r2SCAN + harmonic transition-state theory predicts that V_O near the SiO2/GaN interface on the polar faces of GaN (3.0 Å into the amorphous SiO2 from interface 1, the Ga face, (0001), of GaN against SiO2, total charge 0, reaction: Si-Si + H2 → Si-H + H-Si) (remark: one path at one site in one model; may include a change elsewhere in the stack; only H's modes are counted; no tunnelling; not checked against measurements) has a deuterium kinetic isotope effect (k_H/k_D) on the forward rate constant at 125 °C of 1.8, a deuterium kinetic isotope effect (k_H/k_D) on the forward rate constant at 400 °C of 1.9, a KIE (k_H/k_D) of the reverse reaction at 125 °C of 2.6 and a KIE (k_H/k_D) of the reverse reaction at 400 °C of 1.9.

r2SCAN+rVV10 gives BaTiO3 (perovskite, 8 f.u.) with 1 Mg-for-Ti and 2 Ta-for-Ti substitutions (lowest in energy of the arrangements tried, relaxed to σ_ij = 0, Cm space group) (remark: not checked against measurements) an ECoN(Mg) of 6, a maximum displacement of magnesium atoms from their ideal sites of 0.03 Å, an average Ta bond length of 1.992 Å, a minimum first-shell bond length R_min of Ta of 1.940 Å, an ECoN(Ta) of 5.9 and a maximum displacement of tantalum atoms from their ideal sites of 0.06 Å.

r2SCAN+rVV10 predicts that an Mo adatom on suspended graphene with a double vacancy in which 4 of the edge carbons are substituted by N (adsorption minimum, periodically repeated 70-atom sheet) has a work function of the atom-bearing side of 4.06 eV.

LC-ωPBE-D3(BJ)/SMD//B3LYP-D4 predicts that the aqueous oxidation of the Si-C bond of Si(OH)3-CH2SiH3 (a cluster model of SiC or SiCO) by HO2⁻ (stepwise oxidation mechanism, 3 additional explicit waters, etchant concentration 1 mol/L) (remark: this method missed its lab check) has a free energy of the pre-reaction complex with respect to the isolated reactants at 25 °C of -10.3 kJ mol⁻¹, a G_rel of the 1st TS (forming Si–O bond, 25 °C, zero at separated reactants) of 37.2 kJ mol⁻¹, a free energy of the adduct intermediate relative to the isolated reactants at 25 °C of 25.4 kJ mol⁻¹, a Gibbs energy of the second transition state relative to the separated reactants (C-O forms, Si-C breaks, O-O breaks and H transfer, 25 °C) of 144.7 kJ/mol and a Gibbs free energy of the product complex relative to the separated reactants at 25 °C of -304.8 kJ mol⁻¹.

ωB97M-V without VV10//ωB97X-D3(BJ) predicts that gaseous CoCl(NH2) (name: amidochlorocobalt) (remark: not checked against measurements) has a mean electronic polarisability at zero frequency of 8.13 Å^3.

r2SCAN on r2SCAN+rVV10 geometries gives a surface O atom (bonded to 3 Zr; 2.3 Å below the surface's top heavy atom; one of 6 alike) of hydroxylated monoclinic ZrO2(-111), with 2.3 terminal OH, 2.3 bridging OH and 2.3 H2O per nm² a net Bader charge of the oxygen atom in the ground state of -1.29 e, a Bader charge on O in the core-hole state, including the charge of the hole of -0.80 e and a full span of initial-state O 1s XPS shifts within the set of like atoms (highest − lowest) of 0.30 eV.

r2SCAN + spin-orbit coupling + Boltzmann transport with a constant mean free path gives C14 HfAl2 (r2SCAN-relaxed structure) (remark: not checked against measurements) a transverse orbital magnetoresistance Δρ/ρ at Bλ = 100 T nm (averaged over three axes) of 5.5 %, a transverse orbital magnetoresistance Δρ/ρ at Bλ = 1000 T nm (averaged over three axes) of 150 %, an orbital Δρ/ρ (B ∥ I, three-axis average, Bℓ = 100 T nm) of 1.9 % and an orbital Δρ/ρ (B ∥ I, three-axis average, Bℓ = 1000 T nm) of 24 %.

optB88-vdW//rev-vdW-DF2 gives CHOH* → HCO* + H* on Ir(111) (remark: the same calculation in rev-vdW-DF2 missed its lab check) an activation energy from the adsorbed reactant of 0.40 eV.

optB88-vdW//r2SCAN+rVV10 gives the reaction Hf(NMe2)4 → C8H23HfN4* + H* (by C-H scission; Hf(NMe2)4 = tetrakis(dimethylamido)hafnium) at a full inhibitor layer of hexamethyldisilazane (bound by SiMe3(NHSiMe3) → Si2C6H18N* + ½ H2; 2.0 per nm²) on clean W(110) (surface cell area 1.48 nm²) (remark: not checked against measurements; a product has no bond to the surface, and might desorb; the inhibitors move aside, over an unknown barrier) a final-state energy with products adsorbed, relative to reactants at infinite separation of -0.23 eV.

r2SCAN gives an O atom (neighbours Zn at 2.03 Å (which has 4 O), Zn at 2.09 Å (4 O), In at 2.20 Å (4 O), In at 2.20 Å (6 O); 4.89 Å from the defect) at an O vacancy holding one H (charge 0; as H on metal; the missing O was bonded to 2 In and 1 Zn; nearest metals Zn at 1.8 Å, In at 2.1 Å, In at 2.3 Å, In at 3.4 Å and Zn at 3.4 Å) in non-crystalline In–Ga–Zn oxide with [In]:[Ga]:[Zn] = 2:1:3 (remark: a learned potential made the glass; it may ionize in a larger cell; this form is never the stable one in HSE06) a s-orbital spin population in the atom's PAW sphere of 0.006 electrons and a n_p↑ − n_p↓ within the atomic PAW sphere of 0.053 electrons.

HSE06 predicts that a S-on-O substitution in IGZO (P2/m) (ordered cation arrangement, O site bonded to 3 In and 1 Zn at 2.12 Å on average, net magnetization 0 μB (q = +4), 1 μB (q = +3)) (remark: it has rearranged away from the named sites; one charge is never the lowest (negative U); an unsure charge correction; such barriers missed their lab check, and real ones can be far lower) has a classical hole capture barrier at charge +3 from the configuration coordinate diagram of 0.07 eV.

harmonic transition-state theory on RPBE//rev-vdW-DF2 predicts that Al(C2H5)3F* + TaF4* -> Al(C2H5)2F* + Ta(C2H5)F4* on Al-terminated Al3Ta (110) (remark: the saddle is only one stage's, and another may be higher; DFT didn't follow the whole path) has a log10 k_fwd (s⁻¹ per site, unit coverages) at 200 °C of 3.2, a log10 k_fwd (s⁻¹ per site, unit coverages) at 300 °C of 4.8, a log10 k_fwd (s⁻¹ per site, unit coverages) at 400 °C of 5.9 and a base-10 logarithm of the per-site reverse rate constant in s⁻¹ at 300 °C and unit coverages of 7.5.

transition-state theory on PBE0-D3(BJ) predicts that the gas-phase reaction WCp2H2 + HF → WCp2HF + H2 (remark: not checked against measurements; the barrier from the reactants' complex may be much higher) has a log10 of the pseudo-first-order rate coefficient (s⁻¹) at 200 °C under 100 Pa of the co-reactant of -15.4, a log10 of the pseudo-first-order rate coefficient (s⁻¹) at 300 °C under 100 Pa of the co-reactant of -12.1 and a log10 of the pseudo-first-order rate coefficient (s⁻¹) at 400 °C under 100 Pa of the co-reactant of -9.8.

ωB97M-V//ωB97X-D3(BJ) gives the gas-phase dissociation WOCl4(NHMe2) → WCl4(NHMe2) + O (remark: not checked against measurements) an energy required to break the bond at T = 0 K of 5.48 eV.

LAK on r2SCAN geometries predicts that a hydroxyl's H at interstitial H (charge -1; with two electrons trapped on metals) in amorphous In-Ga-Zn oxide (In:Ga:Zn = 4:2:3) (remark: such values missed their lab check, which had only other elements; a learned potential made the glass; most sites may ionize in a larger cell; some sites include a lasting rearrangement of the glass; most sites are probably less stable than at charge +1) has a mean magnitude of the ²H quadrupolar coupling constant C_Q over the 5 sites whose O is bonded to 2 In and 1 Zn of 0.233 MHz, a size of the quadrupole coupling C_Q of ²H (mean over the 3 sites where its O is bonded to 3 In) of 0.222 MHz and a mean magnitude of the ²H quadrupolar coupling constant C_Q over the 4 sites whose O is bonded to 1 In and 2 Zn of 0.252 MHz.

harmonic transition-state theory on RPBE//rev-vdW-DF2 gives the Ta(NH2)F4*-to-Ta(HF)(NH)F3* step on an ε-TaN(10-11) slab terminated by N atoms a log10 k_fwd (s⁻¹) at 200 °C of -2.2, a log10 k_fwd (s⁻¹) at 300 °C of 0.6, a log10 k_fwd (s⁻¹) at 400 °C of 2.5 and a log10 k_b(300 °C) in s⁻¹, backward reaction of 5.8.

r2SCAN ΔSCF on HSE06 geometries gives an N atom (bonded to 4 Ga at 1.91 to 1.97 Å; 2.4 Å from the defect's centre; 6.1 Å into the GaN from the interface at the N face (000-1) of GaN) at interstitial H (charge -1; 5.5 Å into the GaN from the interface at the Ga face (0001) of GaN) in a stack of pseudomorphic Al0.25Ga0.75N on GaN(0001) (remark: atoms' shifts narrowly missed their lab check; one small model of the interface; the alloy is an ordered stand-in) a N 1s core-level shift relative to the mean binding energy inside defect-free GaN of -0.79 eV.

HSE06 predicts that a-HfO2/a-InGa3Zn2O8 interface with a nearby oxygen vacancy (z = 0.1 Å into amorphous HfO2, with z = 0 at interface 2) (remark: one site in one model; shallow levels aren't counted; the defect moves or rebonds away from this site; a lower structure may be missing) has an equilibrium charge state over the entire bandgap of amorphous InGa3Zn2O8 of 2 e.

r2SCAN+rVV10 predicts that the reaction 1/2 Br2(g) → Br(surface) on silicon (100) surface, initially bare with p(2×2) buckled dimers, with 5.1 × 10¹⁴ Br atoms/cm² adsorbed (1.18 nm² supercell) (remark: this method missed its lab check on metals) has an average reaction energy from zero to this coverage of -2.47 eV and a ΔE_r averaged over the coverage interval starting at 3.4 nm⁻² and ending at this coverage of -2.45 eV.

LAK + Boltzmann transport with a constant mean free path predicts that lithium monoboride (P6_3/mmc) (r2SCAN-relaxed structure) (remark: not checked against measurements; the lattice has imaginary phonons at 295 K in one or more functionals) has a transverse orbital magnetoresistance Δρ/ρ at Bλ = 100 T nm (averaged over three axes) of 1.6 %, a transverse orbital magnetoresistance Δρ/ρ at Bλ = 1000 T nm (averaged over three axes) of 41 %, an orbital Δρ/ρ (B ∥ I, three-axis average, Bℓ = 100 T nm) of 0.93 % and an orbital Δρ/ρ (B ∥ I, three-axis average, Bℓ = 1000 T nm) of 15 %.

optB88-vdW//r2SCAN+rVV10 predicts that aniline adsorbed on GaN(0001) with 3/4 ML OH and 1/4 ML H2O on the top-layer Ga atoms (surface cell area 1.05 nm²) (remark: not checked against measurements; the polar slab has an unscreened field; the slab has a lower form) has a molecular adsorption energy, E(surface + molecule) − E(surface) − E(molecule) of -0.83 eV.

B2GP-PLYP-D3(BJ)//ωB97X-D3(BJ) predicts that the gas-phase dissociative electron attachment e⁻ + Ru(allyl)Br → Ru(allyl)⁻ + Br (remark: not checked against measurements; a ground state's spin is unsure; lacks the spin-orbit correction) has a thermochemical threshold at 0 K of 3.38 eV.

PBEsol ΔSCF on r2SCAN+rVV10 geometries gives a surface Ti atom (bonded to 8 Si, and to N of the adsorbate; 0.1 Å above the adsorbate-free surface's top heavy atom) beside intact adsorbed NMe3 on bare, unpassivated (001) surface of the C54 polymorph of TiSi2 (coverage 0.64 × 10¹⁴ cm⁻²) (remark: its lab check passed, but had no case like this; the thin slab distorts; the surface is metastable, as it has a lower form) a ΔBE(Ti 2p3/2) vs. the substrate peak of 0.69 eV.

r2SCAN predicts that cleavage on the (110) plane of NiAl (Pm-3m) (cut between atomic planes 2.02 Å apart, with Ni and Al outermost on both sides) has a cleavage stress σ at an opening of 1.05 Å (unrelaxed) of 20.3 GPa, a cleavage stress σ at an opening of 1.4 Å (unrelaxed) of 14.0 GPa, a cleavage stress σ at an opening of 1.9 Å (unrelaxed) of 5.65 GPa, a cleavage stress σ at an opening of 2.6 Å (unrelaxed) of 1.93 GPa and a cleavage stress σ at an opening of 3.6 Å (unrelaxed) of 0.77 GPa.

r2SCAN+rVV10//rev-vdW-DF2 gives CH3C(O)CHC(CH2)O adsorbed on Al-terminated θ-CuAl2(001) (remark: the same calculation in rev-vdW-DF2 missed its lab check) a formation energy relative to CH4(g), H2O(g) and H2(g) of 3.18 eV.

HSE06 predicts that polar orthorhombic (Pca21) Hf0.5Zr0.5O2 with Te on 3.12% of the cation sites (stress-free, one quasi-random Zr16Hf15TeO64 cell, single domain, axis 1 the long one and 3 along the polarization as counted from fluorite) (remark: not checked against measurements) has an elastic stiffness C11 of 357 GPa, an elastic stiffness C22 of 399 GPa, an elastic stiffness C33 of 393 GPa, an elastic stiffness C23 of 128 GPa, an elastic stiffness C13 of 102 GPa and an elastic stiffness C12 of 138 GPa.

r2SCAN+rVV10//rev-vdW-DF2 predicts that Al(C2H5)3Cl* + RuCl(CO)3* -> Al(C2H5)2Cl* + Ru(C2H5)Cl(CO)3* on Al-terminated RuAl (100) (remark: the same calculation in rev-vdW-DF2 missed its lab check; a pose with a barely broken bond is lower; the barrier may be too low, as DFT didn't follow the whole path; the barrier may be far too high, as the path may not begin at the reactant's lowest pose; an earlier saddle may be higher) has a reaction barrier referenced to the separately adsorbed reactants of 2.52 eV.

PBEsol predicts that w-Al0.75Sc0.25N:Y with Y at 16.7% of cation sites (biaxially strained (+3%) (0001) film, single Al28Sc12Y8N48 SQS, coherent polarization reversal through the layered hexagonal phase) has a spontaneous polarization P_s (half the switched charge along c) of 72.5 μC cm⁻².

ωB97X-D3(BJ) predicts that gaseous Se(NMe2)(OH)⁺ (doublet, cation of: (dimethylamido)(hydroxo)selenium) has a R_Se–N of 1.776 Å, a R_Se–O of 1.738 Å and an angle subtended at Se by N and O of 100 deg.

transition-state theory on optB88-vdW//r2SCAN+rVV10 predicts that the reaction [CHO2]* + MoO2Cl2 → Cl* + [CHO2]MoO2Cl at a full inhibitor layer of HCOOH (bound by HCOOH + OH* → CHO2* + H2O; 4.1 per nm²) on amorphous SiO2 with 4.1 OH per nm² (1.45 nm² cell, gas at 10 Pa) (remark: not checked against measurements; an unconfirmed saddle; one patch of a glass that a learned potential made; the slab has a lower form; with estimated vibrations) has an Arrhenius activation energy E_a with the adsorbed state as initial state, T = 400 °C of 1.84 eV, a log10 k_fwd (k_fwd in s⁻¹, adsorbed reactant) at 400 °C of -1.4, a decadic logarithm of the reverse reaction rate constant, k in s⁻¹, at 400 °C of 4.3 and a log10 of the reactive sticking probability at 400 °C of -11.6.

rev-vdW-DF2 predicts that Mo(C6H6) on Mo(321) has a net QTAIM charge on the adsorbate of -1.21 e, an adsorbate-induced work function change, one adsorbate per 1.11 nm² of -0.55 eV and a largest harmonic frequency of the adsorbed species of 3070 cm-1.

a collision-limit estimate on PBE0-D3(BJ) predicts that the gas-phase reaction SiHBr3 → SiBr3 + H (remark: not checked against measurements) has a maximum possible log10 k∞ at 200 °C, k∞ in s⁻¹ of -21.5, a maximum possible log10 k∞ at 300 °C, k∞ in s⁻¹ of -14.8 and a maximum possible log10 k∞ at 400 °C, k∞ in s⁻¹ of -10.1.